First-principles data

crystal, system, theory, remark, length of the C–H bond [Å], length of the C–C bond [Å], height z (z = 0 at the top heavy atom of the adsorbate-free surface) [Å]
α-quartz SiO2(0001) surface at a geminal hydroxyl coverage of 9.7 nm⁻², "C atom (in C12H31N4W; bonded to 3 H and C; one of 6 alike) of reacted W(NtBu)2(NMe2)2 (turned into C12H31N4W (with H from the slab, on O)), adsorbed at a surface density of 0.70 × 10¹⁴ per cm²", r2SCAN+rVV10, other products may be lower, 1.09, 1.54, 5.9